DFT results

[HSE] In vacancy near the interface of amorphous Al₂O₃ on the (001) surface of bixbyite In₂O₃, 3.7 Å deep in bixbyite-phase In₂O₃, relative to interface 1 (remark: one site in one model; a metastable level; this method missed its lab check): charge-transition level (0/-1) above the valence band edge of bixbyite In₂O₃ = 2.15 eV, charge-transition level (-1/-2) above the valence band edge of bixbyite In₂O₃ = 1.57 eV, charge-transition level (-2/-3) above the valence band edge of bixbyite In₂O₃ = 1.74 eV